Calculated properties

Formula	Symmetry	Method	Remark	Elastic constant C13 [GPa]	Elastic constant C33 [GPa]	Elastic constant C44 [GPa]	Largest on-site spin moment [Bohr magnetons]	νH	Polycrystalline longitudinal elastic wave velocity vl [km s⁻¹]
Rh7Co2	P-31m	DFT (PBEsol)	not the ground state	133.5	510.5	134.7	1.611	0.261	6.281